Computed values

crystal & space group & case & method & hole effective mass (harmonic mean over directions) [m0] \\
\hline
double perovskite Sr2AlTaO6 & Fm-3m, #225 & (110) biaxial strain, ε = +1.5% & vdW-DF3-opt2 & 1.175 \\